Simulation summary

With GGA-PBEsol, we obtain for La3Al4Ge2 (C2/m) a Debye temperature from elastic constants of 372.6 K.
Calculations on Ca2PH (#129) with GGA-PBEsol yield a Debye temperature from elastic constants of 490.3 K.
Calculations on Sc2InO (scandium indium oxide) (#166) with r²SCAN yield a Debye temperature from elastic constants of 466.6 K.
With SevenNet-l3i5 (machine-learned potential), we obtain for the Mn-Li-Au compound MnLi4Au (#65) (remark: not the ground state) a Debye temperature from elastic constants of 263.1 K.
Calculations on TiNbSb (Pnma) with PET-OMat-S (machine-learned potential) yield a Debye temperature from elastic constants of 346.9 K.
Calculations on Pb4SnSeTe4 (#139) with GGA-PBEsol yield a Debye temperature from elastic constants of 194.1 K.
With PET-OMat-S (machine-learned potential), we obtain for V2AlC (vanadium aluminum carbide) (#166) a Debye temperature from elastic constants of 574.7 K. Measurements on V2AlC (211 MAX phase, P63/mmc) find a Debye temperature of 658 K (calorimetric).
With LDA, we obtain for LiCN (Pmmn) a Debye temperature from elastic constants of 579.4 K.
Calculations on CoPtSi2 (cobalt platinum silicide) (#26) with GGA-PBEsol yield a Debye temperature from elastic constants of 454.6 K.
Calculations on LaRuSi2 (Cmcm) with GGA-PBEsol yield a Debye temperature from elastic constants of 412.8 K.
With r²SCAN, we obtain for the Ta-Cr-Ag compound Ta2CrAg (#123) a Debye temperature from elastic constants of 240.4 K.
With LDA, we obtain for CsLi2Br3 (P-4m2) a Debye temperature from elastic constants of 173.2 K.
With MACE-MPA-0 (machine-learned potential), we obtain for SrSnSe2 (strontium tin selenide) (#123) a Debye temperature from elastic constants of 223.3 K.
Calculations on ordered Ba0.25Ca0.75O (#221) (keeping the SrCa3O4 lattice) with HSE yield a Debye temperature from elastic constants of 534.7 K.
Calculations on YFe (P63/mmc) with HSE yield a Debye temperature from elastic constants of 343.3 K.
Calculations on Be2CdHgSe4 (beryllium cadmium mercury selenide) (#121) with GGA-PBEsol yield a Debye temperature from elastic constants of 248.2 K.
With EAM (force field), we obtain for the Au-Ag compound Au2Ag3 (#10) a Debye temperature from elastic constants of 201.6 K.
Calculations on VMoCr2C2 (vanadium molybdenum chromium carbide) (#6) with r²SCAN yield a Debye temperature from elastic constants of 693.4 K.
With PET-OMAD-S+D3(BJ) (machine-learned potential), we obtain for GaB3NPAs2 (#8) a Debye temperature from elastic constants of 662.4 K.
With r²SCAN, we obtain for Zn6SSeTe4 (#8) a Debye temperature from elastic constants of 197.5 K.
With r²SCAN, we obtain for NaZnCoH6 (sodium zinc cobalt hydride) (#149) a Debye temperature from elastic constants of 424.5 K.
Calculations on ScAgSe2 (P3m1) with r²SCAN yield a Debye temperature from elastic constants of 205.6 K.
Calculations on Zr2OsSi2 (zirconium osmium silicide) (#12) (keeping the Zr2FeSi2 lattice) with GGA-PBEsol yield a Debye temperature from elastic constants of 471.3 K.
Calculations on C6H28N6S6Ge2 (#2) with r²SCAN yield a Debye temperature from elastic constants of 302.4 K.
Calculations on Sc2GaSb (scandium gallium antimonide) (#63) with r²SCAN yield a Debye temperature from elastic constants of 339.8 K.
Calculations on VGe2 (Fddd) with r²SCAN yield a Debye temperature from elastic constants of 468.8 K.
With GGA-PBEsol, we obtain for MgCd3SeTe3 (#160) a Debye temperature from elastic constants of 172.2 K.
Calculations on the Lu-In compound LuIn2 (#191) with SevenNet-l3i5 (machine-learned potential) yield a Debye temperature from elastic constants of 110.1 K.
Calculations on the Pt-Ni-Sn compound Pt2NiSn (#123) with GAM yield a Debye temperature from elastic constants of 321.2 K.
Calculations on the Hf-Ir compound HfIr (#123) with GAM yield a Debye temperature from elastic constants of 265.0 K.
Calculations on MnP-type PdSi with HISS yield a Debye temperature from elastic constants of 411.1 K.
With GGA-PBEsol, we obtain for MgCd2ZnSe4 (magnesium cadmium zinc selenide) (#111) a Debye temperature from elastic constants of 211.8 K.